Computed values

Al2GaScN4 in P-42m, #111 by PET-OMAD-S+D3(BJ) (machine-learned potential) -> lowest optical phonon at the zone centre (negative if imaginary) 200.9 cm⁻¹
SnSi7 in P3m1, #156 by PET-MAD-S 1.6 (machine-learned potential) -> lowest optical phonon at the zone centre (negative if imaginary) 62.34 cm⁻¹